Simulation summary

Compound & Case & Method & Remark & Result \\
\hline
polar o-phase (Pca21) ZrO2 (011) film with 8 layers of metal ions and vacuum on both sides & polar axis along c, under +3% biaxial strain, 1 OH⁻ adsorbed on the positive surface and 1 H⁺ on the negative surface per 40 Å² cell & r²SCAN+rVV10 & not checked against measurements & average net cation charge from Bader analysis in cation layer 7, counted from the face with positive bound charge 2.69 e; average net cation charge from Bader analysis in cation layer 8, counted from the face with positive bound charge 2.62 e \\
unsupported (100) nanosheet comprising 8 cationic layers of t-HfO2 (P42/nmc) & indices w.r.t. 3.6×3.6×5.2 Å cell, O swapped for 2 F on both sides, 3× per side per 37 Å² & r²SCAN+rVV10 & not checked against measurements; it may have no barrier to the lower form; only metastable & mean Bader charge of the cations in cation layer 7 from the higher-vacuum-level face 2.70 e; mean Bader charge of the cations in cation layer 8 from the higher-vacuum-level face 2.72 e \\
polar o-phase (Pca21) Hf0.5Zr0.5O2 (101) film with 7 layers of metal ions and vacuum on both sides & P ∥ c, alternating Hf/Zr planes, unpassivated & r²SCAN+rVV10 & not checked against measurements & average net cation charge from Bader analysis in cation layer 7, counted from the face with positive bound charge 2.59 e \\